Calculated properties

Compound & Symmetry & Functional & Frequency of the strongest Raman-active phonon [cm-1] & Percent of the area under the Raman spectrum due to the strongest band & Scattering efficiency of the strongest Raman-active phonon [×10⁻⁹ per cm per sr] & Differential Raman cross section per unit volume summed over all lines [×10⁻⁹ per cm per sr] & Mean optical dielectric constant & experiment \\
\hline
YP5 & P21/m & r2SCAN & 441 & 46 & 8300 & 18000 & 11.35 & - \\
CeHf7O16 & P1, No. 1 & r2SCAN & 657 & 10 & 110 & 1100 & 5.03 & - \\
Y2Se2S & Cmcm, No. 63 & r2SCAN & 180 & 33 & 440 & 1300 & 7.33 & - \\
Li8SiO6 & P63cm & r2SCAN & 809 & 36 & 23 & 64 & 2.62 & - \\
SiO2 & Cmc2_1, No. 36 & r2SCAN & 206 & 22 & 9.1 & 42 & 1.98 & SiO2 (phase not stated): electronic permittivity 2.3 (from n squared) \\
MoO3-II & P2_1/m, No. 11 & r2SCAN+rVV10 and r2SCAN & 785 & 49 & 4100 & 8400 & 5.07 & MoO3 (Pnma): electronic permittivity 5.31 \\
CsNa3P4O12·4H2O & Imm2, No. 44 & r2SCAN & 3589 & 16 & 26 & 160 & 2.20 & - \\
Ca2HfO4 & Pbca, No. 61 & r2SCAN & 611 & 13 & 24 & 190 & 3.72 & - \\